Simulation summary

At the SCAN level, AuAgLa2O4 (space group P-1) (+1% uniaxial strain along [010]) shows an orientationally averaged effective hole mass (harmonic average) of 0.847 m_e. At the BEEF-vdW level, GaSc2F9 (space group P-3m1) (-2.4% uniaxial strain along [0001]) (remark: doubtful) shows an orientationally averaged effective hole mass (harmonic average) of 3.329 m_e. According to HSE12, BiHg3I3 (space group Pm) (remark: doubtful: the gap is so narrow that the bands may be inverted) has an orientationally averaged effective hole mass (harmonic average) of 0.047 m_e. According to DFT (LDA), C8H4Cl2N2 (space group C2/c) (at 2 GPa) has an orientationally averaged effective hole mass (harmonic average) of 1.490 m_e. According to vdW-DF-C09, As2SSe2 (space group R-3m) (+2.4% uniaxial strain along [11-20], other dimensions held) has an orientationally averaged effective hole mass (harmonic average) of 0.391 m_e. At the DFT-HSE06 level, BiBaSe2F (space group P4/nmm) (+1% uniaxial strain along [110]) (remark: doubtful: two programs disagree under PBEsol) shows an orientationally averaged effective hole mass (harmonic average) of 0.252 m_e. At the DFT-PBEsol level, Sn2Ba3O7 (space group Cmmm) shows an orientationally averaged effective hole mass (harmonic average) of 1.219 m_e. According to PBEsol+D3, Al2Au2SeS3 (space group C2) (on the lattice of Ag2Al2SeS3) has an orientationally averaged effective hole mass (harmonic average) of 0.622 m_e. According to DFT-r2SCAN, MgCa5Te5S (space group Cm) (+1.5% biaxial strain in the (100) plane) has an orientationally averaged effective hole mass (harmonic average) of 0.417 m_e, an energy difference ΔE with respect to the unstrained lattice of 3.147 meV atom⁻¹ and an average of the two in-plane principal stresses (tension taken as positive) of 1.134 GPa. At the DFT-PBEsol level, Au3KRb2Sb2 (space group R-3m) shows an orientationally averaged effective hole mass (harmonic average) of 0.460 m_e. At the DFT-r2SCAN level, CdTiN2 (space group P3m1) (on the lattice of ZnTiN2) shows an orientationally averaged effective hole mass (harmonic average) of 0.428 m_e. According to DFT-r2SCAN, K3BP2 (space group C2/c) has an orientationally averaged effective hole mass (harmonic average) of 1.200 m_e. According to DFT-PBEsol, CdAu2SiS3Se (space group Cm) has an orientationally averaged effective hole mass (harmonic average) of 0.414 m_e, a modulus of rigidity (Hill average) of 15.14 GPa, an E_Hill of 41.15 GPa, an optical transition energy (median) of 4.141 eV and a Poisson's ratio from the Hill-averaged bulk and shear moduli of 0.359. According to DFT-r2SCAN, FrK2NbO4 (space group I-42m) has an orientationally averaged effective hole mass (harmonic average) of 2.889 m_e. According to rVV10, C6H2Cl4 (space group P21/c) has an orientationally averaged effective hole mass (harmonic average) of 2.485 m_e. At the DFT-PBEsol level, VTaCu6Te8 (space group P-4m2) (+3% biaxial strain in the (110) plane) shows an orientationally averaged effective hole mass (harmonic average) of 0.398 m_e, an energy difference ΔE with respect to the unstrained lattice of 9.264 meV atom⁻¹ and an average of the two in-plane principal stresses (tension taken as positive) of 1.962 GPa. At the vdW-DF-C09 level, GeBi2Te4 (space group R-3m) shows an orientationally averaged effective hole mass (harmonic average) of 0.059 m_e. According to DFT-r2SCAN, Al4GaAsSb4 (space group Imm2) has an orientationally averaged effective hole mass (harmonic average) of 0.184 m_e. According to BEEF-vdW, tungsten bronze Nb5LaK2O15 (-3.6% biaxial strain in the (001) plane, other dimensions held) has an orientationally averaged effective hole mass (harmonic average) of 2.482 m_e, an energy difference ΔE with respect to the unstrained lattice of 44.16 meV atom⁻¹ and an average of the two in-plane principal stresses (tension taken as positive) of -14.52 GPa. At the MS0 level, Be3Cd2O5 (space group I-4m2) (remark: doubtful) shows an orientationally averaged effective hole mass (harmonic average) of 0.866 m_e. According to DFT-r2SCAN, GaAgTe2 (space group I-42d) (+1% uniaxial strain along [110], other dimensions held) has an orientationally averaged effective hole mass (harmonic average) of 0.164 m_e, an energy difference ΔE with respect to the unstrained lattice of 0.648 meV atom⁻¹ and a σ (uniaxial, tension positive) of 0.731 GPa. At the BLYP level, 4H-SiC (+1.5% shear strain between [1-100] and [11-20]) shows an orientationally averaged effective hole mass (harmonic average) of 0.744 m_e. In the lab, unstrained SiC (4H, P63mc) shows a hole mass of 1 m_e (density-of-states). At the r²SCAN+D3(BJ)-ATM level, C4H6N4O3S2 (space group P-1) (remark: doubtful) shows an orientationally averaged effective hole mass (harmonic average) of 6.186 m_e. According to SCAN, LuNbO4 (space group I41/amd) has an orientationally averaged effective hole mass (harmonic average) of 1.462 m_e.